Computed values

amorphous InGaZnO4, O atom (neighbours Zn at 1.91 Å (which has 4 O), Zn at 2.06 Å (5 O), In at 2.15 Å (5 O), In at 2.35 Å (6 O); 1.79 Å from the defect) at an O vacancy (charge +2; the missing O was bonded to 1 In, 1 Ga and 1 Zn; nearest metals In at 2.1 Å, Ga at 2.3 Å, Zn at 2.4 Å, In at 3.0 Å and In at 3.4 Å) by r2SCAN with a full core hole (remark: such values missed their lab check; a learned potential made the glass) => O K-edge XAS onset shift vs. the same atom in the defect-free structure -0.21 eV, O K-edge absorption centroid shift relative to the same atom without the defect -0.20 eV